Within r2SCAN on HSE06 geometries, a complex of a native O interstitial and a Hf-for-In substitution (O_i–Hf_In) in c-In2O3 (charge 0, spin 1/2, on the In site with 6 O at a mean 2.19 Å, about C1 symmetry, nucleus: In with 6 O at 2.13 to 2.27 Å, 3.11 Å from the atom with the most spin) (remark: this charge is never the stable one; the isotropic part lacks core polarization) is found to have an isotropic ¹¹⁵In hyperfine coupling a of -50.2 MHz and an axial ¹¹⁵In hyperfine coupling b (A∥ = a + 2b) of -1.38 MHz.

Within DD-PBE0 on HSE06 geometries, a complex of a Si-for-In substitution and an O-for-P substitution (Si_In–O_P) in zinc-blende InP in No. 216 (charge +1, spin 1/2, about Cs symmetry, nucleus: In with 4 P at 2.55 to 2.57 Å, 4.16 Å from the atom with the most spin, mean of 2 alike) (remark: this charge is never the stable one; the isotropic part lacks core polarization) is found to have an isotropic ¹¹⁵In hyperfine coupling a of 92.7 MHz and an axial ¹¹⁵In hyperfine coupling b (A∥ = a + 2b) of 5.44 MHz.